Simulation summary

hydroxylated α-cristobalite SiO₂(101) (single silanols, 4.9 OH/nm²), band of the O-H stretch of hydrogen-bonded OH bonded to Si (the lower in wavenumber of 2 such; one mode per cell) at the reacting site before the step O-Hf(C5H5)(NMe2)2* → O-HfH(C5H5)(NMe2)* + MeN=CH2 (earlier: HfCp(NMe2)3 binds at O-H and loses NMe2 as HNMe2), 1.6 nm² cell
functional: GGA-PBEsol
remark: such values missed their lab check in r2SCAN+rVV10
ω_harm: 1559 1/cm

otherwise clean GaAs(001)-β2(2×4) surface, reaction C2H5* → C2H5(g) (desorption of a radical) at a surface Ga atom at the trench's edge, a neighbouring As bears nothing, 2.55 nm² cell
functional: r²SCAN+rVV10
length of the Ga-C bond before it breaks: 1.97 Å

Σ5 (001) twist grain boundary in rock-salt TiC
functional: r²SCAN
remark: not checked against measurements
work of separation: 1.60 J/m^2

Sn on Ga's site with added H near the interface of amorphous SiO2 on amorphous InGaZnO4 (model 2), 3.9 Å into the amorphous InGaZnO4 from interface 1
functional: HSE
remark: one site in one model; shallow levels aren't counted
thermodynamically stable charge state for all Fermi levels in the gap of amorphous InGaZnO₄: 2 e

an adlayer of atomic F on Si-terminated MnP-type RhSi(011) (axes b < a < c), 1.58 nm² cell
functional: r²SCAN+rVV10//rev-vdW-DF2
remark: not checked against measurements; the surface itself rearranges; lies above a mixture of thinner and denser layers in rev-vdW-DF2
ΔEf per adsorbate at 7.6 nm^-2 vs. F₂(g), mean: -3.99 eV

niobium in Im3̄m, no. 229, N interstitial migration, under 1 bar each of NH3 and H2, as if the solution stayed dilute and no compound formed
functional: PBEsol + harmonic transition-state theory on rescaled r²SCAN geometries and vibrations
remark: the same calculation in r2SCAN missed its lab check on diffusivities; beyond the dilute limit, so only a formal value
log₁₀ of the permeability Φ (atoms m⁻¹ s⁻¹) at 100 °C: 28.7
log₁₀ of the permeability Φ (atoms m⁻¹ s⁻¹) at 400 °C: 26.6
log₁₀ of the permeability Φ (atoms m⁻¹ s⁻¹) at 800 °C: 25.8

bare wurtzite ZnO(10-10), reaction Zn* + 2 HCl(g) + NMe3(g) → Zn vacancy holding 2 H + ZnCl2(NMe3)(g) at a top Zn atom (originally bonded to 3 O), 1.34 nm² cell
functional: HSE06-D3(BJ)//r²SCAN+rVV10
remark: not checked against measurements
overall energy of reaction per atom etched: -2.24 eV

HfO₂(1̄11) (monoclinic, hydroxylated, 2.3 terminal OH nm⁻² + 2.3 bridging OH nm⁻²), O atom (bonded to H and C; donating an H bond to O) of intact adsorbed tBuCOOH, coverage 0.76 per nm²
functional: r²SCAN on r²SCAN+rVV10 geometries
remark: at best metastable, as a reacted form is lower
ground-state partial charge on O from Bader analysis: -1.24 e
net Bader charge of the core-ionized oxygen atom, core-hole charge included: -0.71 e
extra electrons in the adsorbate's Bader volumes with the core hole relative to the ground state (overestimate of charge transfer): 0.17

HfO₂ + 3.12 at.% Mn (cation basis), orthorhombic Pbca, antipolar, with 1.56% of O sites empty to balance the dopant charge, stress-free, one quasi-random Hf31MnO63 cell
functional: LDA
remark: not checked against measurements
calculated band-gap energy (counting any defect levels): 1.21 eV

Ir(111) (clean surface), S atom (in F3S; bonded to 3 F, and to 3 Ir of the surface) of reacted SF4 (split into F3S (on Ir) and F (on Ir)), coverage 0.98 per nm²
functional: RPBE ΔSCF on r²SCAN+rVV10 geometries
remark: not checked against measurements; other products may be lower
S 2p3/2 binding energy shift relative to S bonded to 4 F in gas-phase SF₄, with the work function of the adsorbate-free surface added: -5.59 eV

β-Si3N4(0001) with 6.0 NH2 and 6.0 NH per nm², band of the symmetric N-H stretch of NH2 bonded to Mo (one mode per cell) at the reacting site after the step N-MoF5* + NH3 → N-MoF4(NH2)* + HF (earlier: MoF6 binds at N-H and loses F as HF; one surface proton had also moved), 1.5 nm² cell
functional: rev-vdW-DF2
remark: the product may have lower forms
mean bond length ⟨r⟩ of the stretching bonds: 1.021 angstrom

isolated neutral Cr–Ba atom pair, lowest electronic state found, head-on collision, by centre-of-mass energy
functional: scalar-relativistic Hartree-Fock
remark: not checked against measurements
closest-approach distance at 1 eV: 2.693 angstrom
closest-approach distance at 3 eV: 2.248 angstrom
closest-approach distance at 10 eV: 1.813 angstrom
closest-approach distance at 30 eV: 1.462 angstrom
closest-approach distance at 100 eV: 1.132 angstrom
closest-approach distance at 300 eV: 0.875 angstrom